Within ωB97X-D3(BJ), the transition state of the gas-phase oxidative addition Ir(MeCp) + CH4 → IrH(MeCp)(CH3) (step 2 of 2 on the triplet surface) is found to have a scissile C–H bond distance of 1.46 Å, a MBO(C–H) for the bond broken during the reaction of 0.39, an Ir–C separation for the bond created by the reaction of 2.15 Å, a Mayer bond order of the new Ir–C bond made by the reaction of 0.65, an Ir–H separation for the bond created by the reaction of 1.62 Å and a Mayer bond order of the new Ir–H bond made by the reaction of 0.61.
Within ωB97X-D3(BJ), the transition state of the gas-phase abstraction Ir(MeCp)(chd) + OH → Ir(cyclo[C(CH2)CHCHCHCH])(chd) + H2O (doublet path; chd: 1,3-cyclohexadiene) is found to have a bond-breaking C···H distance of 1.16 Å, a Mayer bond index of the breaking C···H bond of 0.78, a r_O–H (forming bond) of 1.48 Å and a Mayer bond index for the forming O-H bond of 0.26.
Within ωB97X-D3(BJ), the reactant complex of the gas-phase abstraction Ru(EtCp)(dmpd) + CH3 → Ru(cyclo[C(CHCH3)CHCHCHCH])(dmpd) + CH4 (doublet; dmpd: 2,4-dimethylpentadienyl) is found to have a scissile C–H bond distance of 1.10 Å, a MBO(C–H) for the bond broken during the reaction of 0.93, a C–H separation for the bond created by the reaction of 2.84 Å and a Mayer bond order of the new C–H bond made by the reaction of 0.00.
gas-phase abstraction from Zn(CH3)2 by OH to form Zn(CH2)(CH3) and H2O was studied in ωB97X-D3(BJ), where its bond length r(C–H) (reactant 1, reacting bond) equals 1.10 Å, its Mayer bond order (MBO) of the reactive C–H bond in the first reactant equals 0.96, its Hirshfeld partial charge on the Zn atom of the first reactant equals 0.48 e and its net atomic charge on the first reactant's reaction-site C from Hirshfeld population analysis equals -0.32 e.
Within ωB97X-D3(BJ), the transition state of the gas-phase abstraction Ru(cymene)(tmm) + H → Ru(cyclo[C(CH(CH3)2)CHCHC(CH2)CHCH])(tmm) + H2 (doublet path; cymene: p-cymene, tmm: trimethylenemethane) is found to have a bond-breaking C···H distance of 1.31 Å, a Mayer bond index of the breaking C···H bond of 0.53, a forming-bond distance r(H–H) of 0.98 Å and a Mayer BO (H-H, forming) of 0.46.
the gas-phase abstraction Ru(dmpd)2 + OH → Ru(CH3C(CH2)CHC(CH2)CH2)(dmpd) + H2O (dmpd: 2,4-dimethylpentadienyl) was studied in ωB97X-D3(BJ), where its bond length r(C–H) (reactant 1, reacting bond) equals 1.10 Å, its Mayer bond order (MBO) of the reactive C–H bond in the first reactant equals 0.95, its Hirshfeld partial charge on the Ru atom of the first reactant equals 0.38 e and its net atomic charge on the first reactant's reaction-site C from Hirshfeld population analysis equals -0.11 e.
the reactant complex of the gas-phase abstraction Cu(iPr-amd) + H → Cu(CH3CH(CH3)NC(CH3)NC(CH3)CH3) + H2 (doublet; iPr-amd: N,N'-diisopropylacetamidinate) was studied in ωB97X-D3(BJ), where its scissile C–H bond distance equals 1.11 Å, its MBO(C–H) for the bond broken during the reaction equals 0.91, its H–H distance (bond formed in the reaction) equals 4.71 Å and its MBO(H–H) for the bond made in the reaction equals 0.00.
Within ωB97X-D3(BJ), the transition state for the oxidative addition reaction PtCl2(CO)2 + CH4 → PtH(CH3)Cl2(CO)2 in the gas phase (singlet pathway) is found to have a bond-breaking C···H distance of 1.45 Å, a Mayer bond index of the breaking C···H bond of 0.44, a r_Pt–C (forming bond) of 2.19 Å, a Mayer bond index for the forming Pt-C bond of 0.55, a r_Pt–H (forming bond) of 1.62 Å and a Mayer bond index for the forming Pt-H bond of 0.54.
the gas-phase abstraction Ru(CH2CHCHCH2)(PhEt) + H → Ru(cyclo[C(CH2CH2)CHCHCHCHCH])(CH2CHCHCH2) + H2 (PhEt: ethylbenzene) was studied in ωB97X-D3(BJ), where its bond length r(C–H) (reactant 1, reacting bond) equals 1.10 Å, its Mayer bond order (MBO) of the reactive C–H bond in the first reactant equals 0.97, its Hirshfeld partial charge on the Ru atom of the first reactant equals 0.32 e and its net atomic charge on the first reactant's reaction-site C from Hirshfeld population analysis equals -0.12 e.
Within ωB97X-D3(BJ), the product complex of the gas-phase reaction Si(OCH3)3(CH2CH2CH3) + Si(O)(OSiH3)3 → Si(OCH3)3(CHCH2CH3) + Si(OH)(OSiH3)3 (doublet; second reactant: a molecular model of a non-bridging oxygen, which is an Si-O radical; surface modeled: silica) is found to have a scissile C–H bond distance of 2.97 Å, a MBO(C–H) for the bond broken during the reaction of 0.00, an O–H separation for the bond created by the reaction of 0.98 Å and a Mayer bond order of the new O–H bond made by the reaction of 0.90.
the reactant complex of the gas-phase abstraction Ru(PhEt)(chd) + CH3 → Ru(cyclo[CH2CHCHCHCHCH])(PhEt) + CH4 (doublet; PhEt: ethylbenzene, chd: 1,3-cyclohexadiene) was studied in ωB97X-D3(BJ), where its scissile C–H bond distance equals 1.10 Å, its MBO(C–H) for the bond broken during the reaction equals 0.94, its C–H separation for the bond created by the reaction equals 3.16 Å and its Mayer bond order of the new C–H bond made by the reaction equals 0.00.
Within ωB97X-D3(BJ), the transition state of the gas-phase abstraction Nb((CH3)3CN)(N(CH3)2)3 + H → Nb(CH3C(CH2)(CH3)N)(N(CH3)2)3 + H2 (reaction path with 2S+1 = 2) is found to have a bond-breaking C···H distance of 1.40 Å, a Mayer bond index of the breaking C···H bond of 0.43, a forming-bond distance r(H–H) of 0.92 Å and a Mayer BO (H-H, forming) of 0.56.
the gas-phase abstraction Hf(N(CH3)2)4 + H → Hf(CH3NCH2)(N(CH3)2)3 + H2 was studied in ωB97X-D3(BJ), where its bond length r(C–H) (reactant 1, reacting bond) equals 1.10 Å, its Mayer bond order (MBO) of the reactive C–H bond in the first reactant equals 0.95, its Hirshfeld partial charge on the Hf atom of the first reactant equals 0.70 e and its net atomic charge on the first reactant's reaction-site C from Hirshfeld population analysis equals -0.07 e.
gaseous CHI3 (name: triiodomethane) was studied in ωB97X-D3(BJ), where its d(C–H) equals 1.082 Å, its distance from the carbon centre to a ligand iodine atom equals 2.109 Å, its angle H-C-I equals 107 ° and its angle I-C-I equals 112 °.
Within ωB97X-D3(BJ), the Si(OCH2)(OCH3)3 + H2 abstraction channel of the gas-phase H + Si(OCH3)4 reaction is found to have a bond length r(C–H) (reactant 1, reacting bond) of 1.10 Å, a Mayer bond order (MBO) of the reactive C–H bond in the first reactant of 0.97 and a net atomic charge on the first reactant's reaction-site C from Hirshfeld population analysis of -0.02 e.
Within ωB97X-D3(BJ), the reactant complex of the gas-phase abstraction Ru(cymene)(tmm) + H → Ru(cyclo[C(CH(CH3)2)CHCHC(CH2)CHCH])(tmm) + H2 (doublet; cymene: p-cymene, tmm: trimethylenemethane) is found to have a scissile C–H bond distance of 1.10 Å, a MBO(C–H) for the bond broken during the reaction of 0.96, a H–H distance (bond formed in the reaction) of 5.30 Å and a MBO(H–H) for the bond made in the reaction of 0.00.